zinc silicate [#122], neutral Vac_{Zn}, 28-atom cell, chemical potentials of the pure elements / r²SCAN (remark: doubtful: it includes the strain energy of another functional's geometry) / E_f: 7.15 eV
V4Co3Ni5Sn4 [#215] / SCAN / magnetic moment: 0.82 μB/atom
YScInN3 [#156], neutral Vac_{In}, 24-atom cell, chemical potentials of the pure elements / DFT-LDA (remark: doubtful: it includes the strain energy of another functional's geometry) / E_f: 5.35 eV
WMoGeSi3 (010) [#38], 6.8 Å thick film / r²SCAN / work function Φ: 4.30 eV
HfZrTi4N6 [#2], neutral Vac_{N} (next to 6 Ti), 24-atom cell, chemical potentials of the pure elements / GGA-PBEsol (remark: doubtful: it relaxed to a cell whose proportions differ from the given one's by over 8%) / E_f: 2.84 eV
WTiSi2 [P-6m2] / PET-OMAD-S (machine-learned potential) / ΔEf: -0.35 eV per atom
In2GaAlN4 (010) [#8], 6.7 Å thick film / HSE06@PBE / computed energy gap: 1.95 eV
Al5GaPN5 [#8] / GGA-PBEsol / mean interatomic distance between gallium and its 3 nearest neighbouring atoms: 1.961 Å / mean interatomic distance between aluminum and its 3 nearest neighbouring atoms: 1.926 Å